First-principles data

According to PBE0-D3(BJ), the gas-phase reaction GeMe3(O2CH) → GeMe3 + O2CH has a min. d(Ge-O) to the dissociating ligand, reactant structure of 1.858 Å, a longest Ge-O(leaving ligand) distance in the reactant geometry of 2.957 Å, a total Mayer-Wiberg bond order to the leaving ligand of 0.66, a relaxed force constant of the cleaved bond, before cleavage of 250 N/m, a Q$_{Bader}$(L), L = leaving ligand, reactant geometry of -0.72 e and an electronic dissociation energy to unrelaxed fragments of 457 kJ mol⁻¹.